YSc$_{2}$Ga$_{9}$ in P4/mmm, #123; r2SCAN meta-GGA; permittivity at 633 nm (ε1) -10; permittivity at 633 nm (ε2) 37
Y$_{2}$Mg$_{2}$Co in C2/c, #15; r2SCAN meta-GGA; states at the Fermi level per eV per atom of its element (Y 4d) 0.95; states at the Fermi level per eV per atom of its element (Co 3d) 0.41
Ag$_{5}$ZnAl$_{6}$ in C2/m, #12; r2SCAN meta-GGA; width of hyperbolic range 0.00 eV; mean interband ε2 from 800 to 2500 nm 42
KCdP in P4/nmm, #129; r2SCAN+rVV10; nearest neighbours (Cd–P) 2.72 Å; nearest neighbours (K–P) 3.35 Å